According to r²SCAN, rhombohedral MnCs2I6O18 in R-3 has a net moment of 0.11 μB per atom.
At the GGA-PBEsol level, Sr2NiReO6 in Fm-3m (remark: doubtful) shows a net moment of 0.26 μB per atom.
At the GGA-PBEsol level, M'-dysprosium orthotantalate (biaxially strained by -1% in the (010) plane) shows a net moment of 0.83 μB per atom.
At the GGA-PBE level, D03 GaFe3 shows a net moment of 1.54 μB per atom.
According to GGA-PBE, orthorhombic Ga2Hg2Mn in Fmmm (biaxially strained by -1.2% in the (001) plane) (remark: not the ground state) has a net moment of 0.23 μB per atom.
According to GGA-PBE, cubic SnFe2PbO6 in Fm-3m has a net moment of 0.67 μB per atom.
At the LAK level, trigonal Mo2VS3Se3 in P3m1 shows a net moment of 0.10 μB per atom.
At the PBE+U level, EuLuCuS3 in Cmcm shows a net moment of 1.17 μB per atom.